an Co atom dissolved interstitially in amorphous Y2O3 (mean over cells' lowest sites) was studied in HSE06 on r²SCAN geometries (remark: not checked against measurements; a learned potential made the glass; charge or spin leaves the guest in some cells), where its acceptor ionization energy (-1/0) equals 4.33 eV.
niobium (Im-3m, No. 229) (in tension along [100], other stresses relaxed) was studied in DFT-r2SCAN (remark: past the first instability in r2SCAN), where its deformation energy ΔE at 5% strain in tension equals 21.2 meV atom⁻¹.
Within HISS, the Al–Ge complex (Al_Si–Ge_Si) in alpha-quartz silica (net spin 2 μB at charge +1 and 1 μB at charge 0, in a metastable form at charge +1) (remark: the pair isn't bound at some charges; this method missed its lab check) is found to have an E(0/+1) - E_VBM of 0.57 eV and a donor ionization energy (0/+1) of 8.40 eV.
Within G0W0@ωB97X-D3(BJ)//ωB97X-D3(BJ), gaseous SnMe2(OMe) (name: methoxodimethyltin) (remark: not checked against measurements) is found to have a vertical ionization energy from occupied level 13 (counted from the HOMO, degenerate levels as one) of 15.0 eV, a vertical ionization energy from occupied level 14 (counted from the HOMO, degenerate levels as one) of 16.0 eV, a vertical ionization energy from occupied level 15 (counted from the HOMO, degenerate levels as one) of 21.5 eV, a vertical ionization energy from occupied level 16 (counted from the HOMO, degenerate levels as one) of 22.2 eV, a vertical ionization energy from occupied level 17 (counted from the HOMO, degenerate levels as one) of 22.5 eV and a vertical ionization energy from occupied level 18 (counted from the HOMO, degenerate levels as one) of 29.6 eV.
A C atom (in C3H7AlO; bonded to H, O and 2 C) of the adsorbed product of the step O-H* + O-AlMe(OiPr)* → (O)2Al(OiPr)* + CH4 (earlier: AlMe2(OiPr) monomer binds at O-H and loses Me as CH4) on hydroxylated m-HfO2(-111) with terminal and bridging OH coverages of 2.3 and 2.3 nm⁻² (coverage 0.76 per nm²) was studied in PBEsol ΔSCF on r²SCAN+rVV10 geometries (remark: its lab check passed, but had no case like this; the product may have lower forms), where its C 1s core ionization energy (relative to the vacuum level of the surface with no adsorbate, calibrated using one experimental peak) equals 291.47 eV.
The Mg–Mn complex (Mg_Ga–Mn_Ga) in wurtzite gallium nitride (charge +1, spin 1, about Cs symmetry, nucleus: Ga with 4 N at 1.93 to 2.02 Å, 3.2 Å from the atom with the most spin, mean of 2 alike) was studied in DFT-HSE06 (remark: the isotropic part lacks core polarization), where its isotropic hyperfine parameter a(⁶⁹Ga) equals 27.4 MHz and its b(⁶⁹Ga) (axial hf term, A∥ = a + 2b) equals 2.00 MHz.
Within HSE06 on r²SCAN geometries, an O atom (bonded to 1 In and 3 Zn at 1.88 to 2.15 Å) in amorphous indium zinc oxide with an atomic In:Zn ratio of 1:5 (defect-free, quenched sample 6) (remark: such values missed their lab check; a learned potential made the glass) is found to have an electric quadrupole coupling constant C_Q of the O-17 nucleus of 2.40 MHz.
Within r²SCAN + harmonic transition-state theory, Cl migration by the interstitial mechanism in NbN (P-6m2) (at rest Cl takes a site of N and pushes that atom out, in the fastest direction, along [001]) (remark: not checked against measurements; the small cell strains the interstitial, raising its energy; the small cell strains the saddle, raising its energy; a lower path may have been missed; most of the impurity would be trapped at vacancies, so a measured diffusivity would be lower; reaching this path from the most stable site may cost more) is found to have a log₁₀ D (D in m²/s) at 100 °C of -55.9, a log₁₀ D (D in m²/s) at 400 °C of -34.0, a log₁₀ D (D in m²/s) at 800 °C of -23.8, an apparent activation energy of the diffusion coefficient at 400 °C of 3.64 eV and a log10 of the diffusion pre-exponential factor D_0 (m²/s) at 400 °C of -6.7.
Ga on Al's site next to Hf on Al's site in theta-Al2O3 (C2/m) (charge 0, spin 1/2, on the Al site with 4 O at a mean 1.77 Å and the Al site with 6 O at a mean 1.93 Å, about C1 symmetry, nucleus: O with 2 Al at 1.76 to 1.80 Å and 1 Ga at 1.87 Å, 3.24 Å from the atom with the most spin) was studied in DD-PBE0 on HSE06 geometries (remark: this charge is never the stable one), where its isotropic part of the ¹⁷O hyperfine tensor equals -145 MHz, its anisotropic ¹⁷O hyperfine coupling constant b (A∥ = a + 2b) equals -16.0 MHz, its ¹⁷O C_Q equals 4.29 MHz and its site spin magnetisation (Voronoi-cell integration) equals 0.113 electrons.
A C atom (in C4H10AlO; bonded to 3 H and Al) of the adsorbed product of the step O-H* + AlMe2(OiPr) → O-AlMe(OiPr)* + CH4 on (OH + H)/Ge(100)-(2×1) (one pair per dimer, all OH on one side of the row) (coverage 0.78 per nm²) was studied in r²SCAN on r²SCAN+rVV10 geometries (remark: the product may have lower forms), where its Bader charge on C in the ground state equals -0.76 e, its Bader charge of C with the core hole (hole charge included) equals -1.36 e and its number of electrons gained by the adsorbate on core-hole formation from Bader analysis, which overestimates the charge transfer equals 0.11.
The Sc–F complex (Sc_Si–F_i) in 4H-silicon carbide (4H polytype, charge -2, Cs symmetry, atom: the defect's F, with 3 Si, 1 Sc and 4 C as neighbours) was studied in DFT-r2SCAN, where its Einstein frequency along the stiffest axis (all other atoms fixed) equals 491 cm-1, its Einstein wavenumber along the intermediate principal axis (all other atoms fixed) equals 488 cm-1 and its Einstein wavenumber along the softest principal axis (all other atoms fixed) equals 393 cm-1.
gaseous MoCl5(AsH3) (name: (arsine)pentachloromolybdenum) was studied in binary-encounter-Bethe (BEB) theory on G0W0 levels//ωB97X-D3(BJ) (remark: not checked against measurements), where its total electron ionization (EI) cross-section maximum equals 28.1 Å² and its electron energy at the ionization cross section maximum equals 66 eV.
An O atom (neighbours Ga at 1.90 Å (which has 4 O), Ga at 1.96 Å (4 O), In at 2.13 Å (5 O)) in amorphous indium gallium oxide with an atomic In:Ga ratio of 1:1 (defect-free, quenched sample 8, 1 eV broadening, energy scale calibrated to ZnO's measured peak) was studied in r²SCAN with half a core hole (remark: such values missed their lab check; a learned potential made the glass), where its photon energy at which the O K-edge absorption cross section first reaches 0.25 Mb equals 532.03 eV, its normalized first moment of the O K-edge XAS spectrum over 528–548 eV equals 538.77 eV, its photon energy of the 1st of 2 absorption maxima at the oxygen K edge equals 534.4 eV and its O K-edge XAS peak position (peak 2 of 2) equals 538.1 eV.
TaCl5 adsorbed on the CH3-precovered Al-terminated Al3Ta(110) surface (7.2 CH3/nm²) (1.4 nm² cell) was studied in RPBE//rev-vdW-DF2 (remark: the same calculation in rev-vdW-DF2 missed its lab check on clean surfaces; an adsorbed state may be short-lived; the layer has a lower arrangement that the search missed), where its ΔE_ads (negative for stable adsorption) equals 0.51 eV.
an O vacancy with 2 N in place of 2 O beside it near the interface of amorphous HfO2 on amorphous In2O3 (1.0 Å into the amorphous HfO2 from interface 1) was studied in HISS (remark: one site in one model; a lower structure may be missing; involves a charge at which two N have bonded as N2 or its anion; the defect moves or rebonds away from this site; an unsure charge correction; its depth differs with its charge; not checked against measurements), where its reaction energy for passivation with N2 and O2 molecules as sources and sinks of atoms (negative if exothermic), E_F at mid-gap of amorphous In2O3 equals 0.82 eV.
The reaction Zr(py)* + 4 F* → Zr vacancy + ZrF4(py)(g) (py = pyridine) at a top Zr atom (originally bonded to 6 F; already out on the surface, 6.4 Å from its lattice site) on fluorinated (-111) facet of m-ZrO2 carrying 18.0 F per square nanometre (in a rebuilt form of the surface, 1.33 nm² cell) was studied in rev-vdW-DF2//r²SCAN+rVV10 (remark: not checked against measurements; includes a rearrangement of the surface; the surface has many rebuilt forms, and lower ones may exist; the surface is metastable, as it has a lower form), where its energy required for desorption of the etch product equals 2.51 eV.
Within DFT-r2SCAN, Zn diffusion along the coincidence interface of Cu(111) with β-Si3N4(0001) (matched at 9:1 surface cells, rotated by 0°, Si3N4 strained by -0.3% and -0.3%) (remark: this method missed its lab check; an idealized interface) is found to have a Q along [-101] (formation + migration) of 1.65 eV and a Q along [1-21] (formation + migration) of 1.65 eV.
Within rev-vdW-DF2, SiH3 adsorbed on Si-terminated Mo3Si(110) precovered with 17.0 O per nm² (1.35 nm² cell) (remark: the surface itself rearranges; the layer rearranges into a lower form than its reference; the layer has a lower arrangement that the search missed; the search may have missed a lower arrangement of the layer; may include a further rebuilding of the surface) is found to have a Bader charge on the adsorbate (net) of 0.50 e, an adsorption-induced work function change of -0.54 eV and a harmonic ν_max of the adsorbate of 2195 cm-1.
S on Si's site next to Sb on Si's site in diamond cubic Si (Fd-3m) (in its lowest form at each charge) was studied in DFT-r2SCAN, where its lowest principal value of the force dipole tensor at defect charge q = +1, Fermi level at the top of the valence band (positive when it dilates the crystal) equals 2.2 eV, its intermediate principal value of the force dipole tensor (elastic dipole, positive for dilation of the crystal) in the +1 charge state, E_F at the valence band top equals 2.2 eV and its largest eigenvalue of the defect force-dipole tensor at charge +1, with the Fermi level at the valence band edge (positive when the defect expands the lattice) equals 15.7 eV.
gaseous PtF3 (name: platinum trifluoride) was studied in binary-encounter-Bethe (BEB) theory on G0W0 levels//ωB97X-D3(BJ) (remark: not checked against measurements), where its total electron ionization cross section at 100 eV equals 9.14 Å², its total electron ionization cross section at 200 eV equals 8.21 Å², its total electron ionization cross section at 500 eV equals 5.36 Å² and its total electron ionization cross section at 1000 eV equals 3.39 Å².
Within RPBE on rescaled rev-vdW-DF2 geometries, Br substituting for one Si atom at a depth of 1.9 Å in Co/Si-terminated CoSi2(110) (remark: the same calculation in rev-vdW-DF2 missed its lab check on pure metals; metastable, as the impurity lies over 1 eV lower away from the site) is found to have an E_sub (Br from HBr(g) − ½H2(g), Si to Si(s)) of 3.95 eV and a segregation energy E_seg with respect to the same type of site at a depth of 3.8 Å (negative if this site is favoured) of 0.20 eV.
Within r²SCAN+rVV10//rev-vdW-DF2, the splitting of surface-bound Si2H6 into adsorbed SiH3SiH2 and one hydrogen adatom on the silicon-terminated (111) face of NiSi2 precovered with 15.6 nickel atoms per square nanometer (1.15 nm² cell) (remark: the same calculation in rev-vdW-DF2 missed its lab check on clean surfaces' barriers; the surface itself rearranges; it binds differently on the clean surface) is found to have an E_TS(covered) − E_TS(clean), both relative to the gas phase of -3.06 eV.
Within DFT-r2SCAN, an O atom (bonded to 1 Ga and 2 Zn at 1.81 to 1.97 Å) in amorphous gallium zinc oxide with an atomic Ga:Zn ratio of 1:2 (defect-free, quenched sample 4) (remark: such values missed their lab check; a learned potential made the glass) is found to have an electric quadrupole coupling constant C_Q of the O-17 nucleus of 5.13 MHz and a quadrupolar asymmetry of 0.27.
An ordered monolayer of the amine C4H11N (R-NH2 → RNH2*, R = butyl) on Ag(111) (clean surface) (3.97 molecules per nm², 2 per cell) was studied in r²SCAN+rVV10 on rev-vdW-DF2 geometries (remark: not checked against measurements; not every molecule is bonded to the surface), where its grafting energy per molecule from the vapour onto the ungrafted surface (favourable when negative) equals -0.91 eV.